DFT results

Ni₇GaAs₂Te₂ in #139
functional: r2SCAN
colour CIELAB (L*): 84
colour CIELAB (a*): 0.00
colour CIELAB (b*): 5
colour CIELAB (C*): 5

Hf₂PdPt₃ in #26
functional: r2SCAN
colour CIELAB (L*): 76
colour CIELAB (a*): 3
colour CIELAB (b*): 7
colour CIELAB (C*): 7